First-principles data

formula; symmetry; theory; mean atomic volume [Å³/atom]
Zr3TaSe8; C2/m; r²SCAN+rVV10; 25.2
CaInSn; P6_3/mmc; PET-OMat-S (machine-learned potential); 27.8
Ag3BiSe4; Pc; r²SCAN; 28.1
Sr2CuPd3P4; P-4m2; PET-OMat-S (machine-learned potential); 18.2